Simulation summary

PET-OMAD-S (machine-learned potential) gives HgPb$_{2}$Sn$_{2}$Te$_{5}$ in P4mm, no. 99 ((001)-plane biaxial strain: +2%, cell clamped out of plane) an energy relative to the unstrained cell of 7.446 meV/atom and a mean in-plane stress, positive in tension of 1.925 GPa.

LDA predicts that ordered W$_{0.5}$Mo$_{0.5}$Se$_{2}$ in P-6m2, no. 187 (+0.75% equibiaxial strain in (0001)) has an energy relative to the unstrained cell of 1.438 meV/atom and a mean in-plane stress, positive in tension of 1.761 GPa.

r2SCAN+rVV10 gives h-BN in P6$_{3}$/mmc, no. 194 (+2.4% [11-20] uniaxial strain) an energy relative to the unstrained cell of 13.25 meV/atom and a uniaxial stress, positive in tension of 19.89 GPa.

GFN1-xTB (tight binding) predicts that Co2Ni3Si10 in I4/mmm (-0.75% biaxial strain in the (001) plane) has an energy relative to the unstrained cell of 0.583 meV/atom and a mean in-plane stress, positive in tension of -0.541 GPa.

PET-OMAD-S (machine-learned potential) gives layered perovskite Nb$_{2}$O$_{7}$Sr$_{2}$ in Cmc2$_{1}$, no. 36 ((100)-plane biaxial strain: -1.5%, cell clamped out of plane) an energy relative to the unstrained cell of 3.892 meV/atom and a mean in-plane stress, positive in tension of -3.141 GPa.

Stillinger-Weber (force field) predicts that Zn2STe in P-4m2 (-1% biaxial strain in the (001) plane) has an energy relative to the unstrained cell of 1.972 meV/atom and a mean in-plane stress, positive in tension of -1.349 GPa.

PBE+D3(BJ) predicts that ordered In$_{0.5}$Ga$_{0.5}$Se$_{0.5}$Te$_{0.5}$ in R3m, no. 160 (-2.4% equibiaxial strain in (0001)) has an energy relative to the unstrained cell of 9.258 meV/atom and a mean in-plane stress, positive in tension of -2.127 GPa.

PET-MAD-S 1.6 (machine-learned potential) predicts that ZnCd5Te6 in P31m (+2% biaxial strain in the (0001) plane) has an energy relative to the unstrained cell of 5.556 meV/atom and a mean in-plane stress, positive in tension of 1.310 GPa.

MACE-MPA-0 (machine-learned potential) predicts that C$_{6}$Si$_{2}$Ta$_{7}$W in Cm, no. 8 (+1.6% strain along [001], no Poisson relaxation) has an energy relative to the unstrained cell of 3.402 meV/atom and a uniaxial stress, positive in tension of 5.258 GPa.

PBE+D3(BJ) predicts that Br$_{4}$CuGa in C2/m, no. 12 (-1% [010] uniaxial strain) has an energy relative to the unstrained cell of 0.611 meV/atom.

PET-OMAD-S (machine-learned potential) gives NiPd$_{2}$PtSi$_{4}$ in Pm, no. 6 (+3% strain along [010], no Poisson relaxation) an energy relative to the unstrained cell of 7.862 meV/atom and a uniaxial stress, positive in tension of 5.874 GPa.

PBEsol gives ordered ZrGe$_{0.5}$Si$_{0.5}$S in P-4m2, no. 115 ((001)-plane biaxial strain: +1.6%, cell clamped out of plane) an energy relative to the unstrained cell of 8.733 meV/atom and a mean in-plane stress, positive in tension of 5.003 GPa.

PET-MAD-S 1.6+D3(BJ) (machine-learned potential) predicts that BaBiNaO$_{6}$Zr in F-43m, no. 216 ((001)-plane biaxial strain: +2.4%, cell clamped out of plane) has an energy relative to the unstrained cell of 18.01 meV/atom and a mean in-plane stress, positive in tension of 7.884 GPa.

SevenNet-0 (machine-learned potential) gives HfN$_{3}$Zr$_{2}$ in P2/m, no. 10 (-0.75% equibiaxial strain in (001)) an energy relative to the unstrained cell of 1.419 meV/atom and a mean in-plane stress, positive in tension of -2.516 GPa.

PBE predicts that Pb$_{3}$Si$_{3}$Sn$_{2}$ in Pm, no. 6 (-1.6% equibiaxial strain in (001)) (remark: doubtful) has an energy relative to the unstrained cell of 2.415 meV/atom.

SevenNet-l3i5 (machine-learned potential) gives GeSi2O6 in C2 (+3% biaxial strain in the (001) plane, other dimensions held) an energy relative to the unstrained cell of 5.920 meV/atom and a mean in-plane stress, positive in tension of 2.201 GPa.

PET-MAD-S 1.6 (machine-learned potential) gives O$_{3}$PbZr in P4mm, no. 99 (+2% equibiaxial strain in (001)) an energy relative to the unstrained cell of 8.433 meV/atom and a mean in-plane stress, positive in tension of 4.572 GPa.

PBE predicts that ordered Hf$_{0.5}$Zr$_{0.25}$Ti$_{0.25}$O$_{2}$ in I-42m, no. 121 (+2% equibiaxial strain in (001)) has an energy relative to the unstrained cell of 13.05 meV/atom and a mean in-plane stress, positive in tension of 9.416 GPa.

PET-MAD-S 1.6+D3(BJ) (machine-learned potential) predicts that Ta3N5 in Cmcm (-1% biaxial strain in the (001) plane) has an energy relative to the unstrained cell of 3.761 meV/atom and a mean in-plane stress, positive in tension of -4.786 GPa.

EAM (force field) gives Ti3Mo3Co7 in R3m (+1.5% biaxial strain in the (11-20) plane) an energy relative to the unstrained cell of 5.067 meV/atom and a mean in-plane stress, positive in tension of 3.862 GPa.

PBE gives H$_{3}$MnNa in Pm-3m, no. 221 (+1.5% equibiaxial strain in (111)) (remark: not the ground state; doubtful: it includes the strain energy of another functional's geometry) an energy relative to the unstrained cell of -1.651 meV/atom.

PBEsol predicts that AsGaPTl in Pmm2, no. 25 (-0.75% equibiaxial strain in (001)) has an energy relative to the unstrained cell of 0.851 meV/atom and a mean in-plane stress, positive in tension of -0.692 GPa.

LDA predicts that ordered W$_{0.5}$Mo$_{0.5}$S$_{2}$ in P-6m2, no. 187 (+1% equibiaxial strain in (0001)) has an energy relative to the unstrained cell of 2.975 meV/atom and a mean in-plane stress, positive in tension of 2.992 GPa.

PET-OMat-S (machine-learned potential) predicts that In$_{3}$P$_{2}$Sb in Imm2, no. 44 ([010]–[100] shear strain: +2.25%) has an energy relative to the unstrained cell of 0.846 meV/atom and a shear stress of 0.393 GPa.